At the RPBE level, ThSnF6 (P3, trigonal) (compare: mixture) shows a RPBE equilibrium volume of 19.78 Å^3/atom and a RPBE formation energy of -3.290 eV atom⁻¹.
According to r²SCAN0, CaSiF6 (calcium hexafluorosilicate) (Fm-3m, cubic) has a calculated bandgap of 11.04 eV.
According to r²SCAN, Na3Ba2V2Se8 (P1, triclinic) has a maximum magnetic moment on an individual atom of 0.91 Bohr magnetons, a magnetization of 0.03 T and an energy gain of the FM state over the most stable alternative spin configuration of 0.0 meV per magnetic atom.
At the HSE level, AlB4O6N (F-43m, cubic) shows a bulk modulus K at the HSE06 level of 282 GPa, a G_HSE06 of 210 GPa and a Young's modulus E from the HSE06 hybrid functional of 505 GPa.
According to GGA-PBEsol, YNi4Cd (F-43m, cubic) (compare: elements) has a GGA-PBEsol atomic volume of 13.83 Å^3/atom, an E_form at the PBEsol level of -0.368 eV atom⁻¹ and a largest atomic magnetic moment calculated with the PBEsol functional of 0.00 Bohr magnetons.
According to r²SCAN+U fit to orders, CaFeO2 (I41/amd, tetragonal) (transition: Curie) has a paramagnetic Curie temperature θ_p by total-energy mapping of magnetic orders of 6 K.
According to r²SCAN, Al3Sn7 (C2/m) has an atomic volume of 30.5 Å^3/atom.
At the r²SCAN with spin-orbit coupling level, Pb2PtI6 (P21/c, monoclinic) shows a VBM spin splitting (r2SCAN) of 0.000 meV, a valence-band-edge Rashba constant calculated with r²SCAN of 0.00 eV Å, a r2SCAN spin splitting at the conduction band minimum of 0.000 meV, a r²SCAN conduction-band-edge Rashba constant of 0.00 eV Å and a r2SCAN VBM valley splitting of 0.000 meV.
According to r²SCAN+rVV10, KYZrS4 (Pmma, orthorhombic) has a calculated bandgap of 1.61 eV.
According to r²SCAN, MgPtGe (F-43m) has a volumetric mass density of 8.81 g cm⁻³, an energy relative to competing phases of 31 meV/atom, an E_coh of 4.37 eV atom⁻¹ and a N(E_F) of 0.43 per eV per atom.
According to r²SCAN+U, NaFeF4 (sodium tetrafluoroferrate) (P21/c, monoclinic) has a maximum magnetic moment on an individual atom of 4.02 Bohr magnetons, a magnetization of 0.00 T and an energy gain of the FM state over the most stable alternative spin configuration of -63 meV per magnetic atom.
At the r²SCAN level, KHgInO3 (P-1, triclinic) shows a shear modulus G of 22 GPa and a Young's modulus E of 59 GPa.